First-principles data

formula & symmetry & system & method & remark & adsorption energy of NH3 on a metal or metalloid ion [eV] \\
\hline
MgAl$_{2}$O$_{4}$ spinel & Fd$\bar{3}$m & (110)-oriented surface, on: cation & r2SCAN meta-GGA & - & -1.69 \\
perovskite GdScO$_{3}$ & - & (121)-oriented surface & r2SCAN meta-GGA & - & -1.26 \\
TaMo$_{2}$O$_{6}$ & P4$_{2}$nm & (110)-oriented surface & r2SCAN+U & - & -1.53 \\
Ba2Ti13O22 & Cc & (010) surface & r2SCAN+U & - & -1.35 \\
Ca$_{2}$HfO$_{4}$ & Pbam & (111)-oriented surface & r2SCAN meta-GGA & - & -1.02 \\
Li$_{4}$Ni$_{3}$MnFe$_{2}$W$_{2}$O$_{16}$ & Cm & (010)-oriented surface & r2SCAN+U & - & -1.24 \\
La$_{2}$Sn$_{2}$O$_{7}$ & P$\bar{1}$ & (001)-oriented surface & r2SCAN meta-GGA & with the NH3 split & -1.63 \\
weberite-type Ba$_{2}$U$_{2}$O$_{7}$ & - & (001)-oriented surface & r2SCAN meta-GGA & with the NH3 split & -1.78 \\
orthorhombic Ni$_{3}$(AsO$_{4}$)$_{2}$ & - & (130)-oriented surface & r2SCAN+U & with the NH3 split & -2.32 \\
Sc$_{2}$Ge$_{2}$O$_{7}$ & P$\bar{1}$ & (100)-oriented surface & r2SCAN meta-GGA & - & -1.21 \\
orthorhombic CaMoO$_{3}$ & - & (110)-oriented surface & r2SCAN+U & - & -1.42 \\
Bi2Fe4O9 & Pbam & (100) surface, on: cation, u: Fe 0 & r2SCAN+U with 0 eV on Fe & - & -0.72 \\
Sr4LaO(BO3)3 & Cm & (010) surface, on: cation & r2SCAN meta-GGA & with the NH3 split & -2.35 \\
Ruddlesden-Popper Sr3Fe2O6 & I4/mmm & (001) surface & r2SCAN meta-GGA & - & -0.58 \\